Calculations on gaseous Ga2(OtBu)6 in the saturated vapor over solid Ga2(OtBu)6 (molecular crystal, space group P-1, 1 formula unit per primitive cell, hypothetical packing copied from the In analogue, an ordered model of a disordered crystal) with r2SCAN+rVV10//rev-vdW-DF2 (remark: the same calculation in rev-vdW-DF2 missed its lab check on differences between like compounds; melting and decomposition are ignored) yield a molar fraction at a saturation vapour pressure of 1 Torr of 1.
Calculations on gaseous Li8(OtBu)8 in the saturated vapor over solid Li8(OtBu)8 (molecular crystal, space group I-4, 1 formula unit per primitive cell) with PBE0-D4//rev-vdW-DF2 (remark: the same calculation in rev-vdW-DF2 missed its lab check on differences between like compounds; melting and decomposition are ignored; this method overstates metal-organics' vapor pressures, on average over tenfold; the crystal's structure is less sure, from a coarse mesh) yield a molar fraction at a saturation vapour pressure of 1 Torr of 1.
With r2SCAN-D4//rev-vdW-DF2, we obtain for gaseous InC4H13N2 in the saturated vapor over solid In2(C2H7N2)2(Me)4 (C2H7N2 has SMILES CN(C)[NH-]) (molecular crystal, space group P-1, 1 formula unit per primitive cell, hypothetical packing copied from the Ga analogue) (remark: the same calculation in rev-vdW-DF2 missed its lab check on differences between like compounds; melting and decomposition are ignored; this method overstates metal-organics' vapor pressures, on average over tenfold; the real compound may be bridged, and far less volatile) a molar fraction at a saturation vapour pressure of 1 Torr of 9.7e-10.
Calculations on gaseous Al2(dmae)2Cl4 in the saturated vapor over solid Al2(dmae)2Cl4 (molecular crystal, space group P21/c, 2 formula units per primitive cell, hypothetical packing copied from the Ga analogue) with PBE0-D4//rev-vdW-DF2 (remark: the same calculation in rev-vdW-DF2 missed its lab check on differences between like compounds; melting and decomposition are ignored; this method overstates metal-organics' vapor pressures, on average over tenfold) yield a molar fraction at a saturation vapour pressure of 1 Torr of 1.
Calculations on gaseous CoC4O4 in the saturated vapor over solid Co2(CO)8 (molecular crystal, space group P21/m, 4 formula units per primitive cell) with PBE0-D4//rev-vdW-DF2 (remark: the same calculation in rev-vdW-DF2 missed its lab check on differences between like compounds; melting and decomposition are ignored; this method overstates metal-organics' vapor pressures, on average over tenfold) yield a molar fraction at a saturation vapour pressure of 1 Torr of 0.00027.
Calculations on gaseous GaC4Cl2H10NO in the saturated vapor over solid Ga2(dmae)2Cl4 (molecular crystal, space group P21/c, 2 formula units per primitive cell) with r2SCAN-D4//rev-vdW-DF2 (remark: the same calculation in rev-vdW-DF2 missed its lab check on differences between like compounds; melting and decomposition are ignored; this method overstates metal-organics' vapor pressures, on average over tenfold) yield a molar fraction at a saturation vapour pressure of 1 Torr of 0.15.
Calculations on gaseous Sn2C6H20O2 in the saturated vapor over solid Sn(Me)3(OH) (chain structure, space group P21, an ordered model of a disordered crystal) with rev-vdW-DF2 (remark: this method missed its lab check on differences between like compounds; melting and decomposition are ignored; this method overstates metal-organics' vapor pressures, on average over tenfold; this functional's sublimation energies depend on the pseudopotentials) yield a molar fraction at a saturation vapour pressure of 1 Torr of 1.6e-07.
With PBE0-D4//rev-vdW-DF2, we obtain for gaseous GaC7H17O2 in the saturated vapor over solid Ga2(mmp)2(Me)4 (molecular crystal, space group P21/c, 2 formula units per primitive cell, hypothetical packing copied from the In analogue) (remark: the same calculation in rev-vdW-DF2 missed its lab check on differences between like compounds; melting and decomposition are ignored; this method overstates metal-organics' vapor pressures, on average over tenfold) a molar fraction at a saturation vapour pressure of 1 Torr of 8.4e-05.
Calculations on gaseous W2Cl8O2 in the saturated vapor over solid WOCl4 (chain structure, space group I4, 1 formula unit per primitive cell) with r2SCAN-D4//rev-vdW-DF2 (remark: the same calculation in rev-vdW-DF2 missed its lab check on differences between like compounds; melting and decomposition are ignored) yield a molar fraction at a saturation vapour pressure of 1 Torr of 1.9e-05.
With r2SCAN-D4//rev-vdW-DF2, we obtain for gaseous TaBr5 in the saturated vapor over solid Ta2Br10 (molecular crystal, space group C2/m, 3 formula units per primitive cell) (remark: the same calculation in rev-vdW-DF2 missed its lab check on differences between like compounds; melting and decomposition are ignored) a molar fraction at a saturation vapour pressure of 1 Torr of 1.
With r2SCAN+rVV10//rev-vdW-DF2, we obtain for gaseous Re2(CO)10 in the saturated vapor over solid Re2(CO)10 (molecular crystal, space group C2/c, 2 formula units per primitive cell) (remark: the same calculation in rev-vdW-DF2 missed its lab check on differences between like compounds; melting and decomposition are ignored) a molar fraction at a saturation vapour pressure of 1 Torr of 1.
Calculations on gaseous GaC4Cl2H10N in the saturated vapor over solid Ga2(NHtBu)2Cl4 (molecular crystal, space group P21/c, 2 formula units per primitive cell) with r2SCAN-D4//rev-vdW-DF2 (remark: the same calculation in rev-vdW-DF2 missed its lab check on differences between like compounds; melting and decomposition are ignored; this method overstates metal-organics' vapor pressures, on average over tenfold; a very soft mode may overstate the entropy and pressure) yield a molar fraction at a saturation vapour pressure of 1 Torr of 1.2e-09.
Calculations on gaseous ZnC10H23NO in the saturated vapor over solid Zn2(C8H18NO)2(Et)2 (C8H18NO has SMILES CC(CN(C)C)C(C)(C)[O-]) (molecular crystal, space group P21/c, 2 formula units per primitive cell) with rev-vdW-DF2 (remark: this method missed its lab check on differences between like compounds; melting and decomposition are ignored; this method overstates metal-organics' vapor pressures, on average over tenfold; this functional's sublimation energies depend on the pseudopotentials) yield a molar fraction at a saturation vapour pressure of 1 Torr of 0.010.
Calculations on gaseous AlC6Cl2H11O in the saturated vapor over solid Al2(C6H11O)2Cl4 (C6H11O has SMILES [O-]C1CCCCC1) (molecular crystal, space group P-1, 1 formula unit per primitive cell) with r2SCAN-D4//rev-vdW-DF2 (remark: the same calculation in rev-vdW-DF2 missed its lab check on differences between like compounds; melting and decomposition are ignored; this method overstates metal-organics' vapor pressures, on average over tenfold) yield a molar fraction at a saturation vapour pressure of 1 Torr of 2e-14.
Calculations on gaseous Cu2(C10H19N2)2 in the saturated vapor over solid Cu2(C10H19N2)2 (C10H19N2 has SMILES CC(C)(C)N=C1CCC(C)(C)[N-]1) (molecular crystal, space group P21/c, 2 formula units per primitive cell) with PBE0-D4//rev-vdW-DF2 (remark: the same calculation in rev-vdW-DF2 missed its lab check on differences between like compounds; melting and decomposition are ignored; this method overstates metal-organics' vapor pressures, on average over tenfold; a very soft mode may overstate the entropy and pressure) yield a molar fraction at a saturation vapour pressure of 1 Torr of 1.
Calculations on gaseous RuC4O4 in the saturated vapor over solid Ru3(CO)12 (molecular crystal, space group P21/c, 4 formula units per primitive cell) with rev-vdW-DF2 (remark: this method missed its lab check on differences between like compounds; melting and decomposition are ignored; this method overstates metal-organics' vapor pressures, on average over tenfold; this functional's sublimation energies depend on the pseudopotentials) yield a molar fraction at a saturation vapour pressure of 1 Torr of 4.9e-11.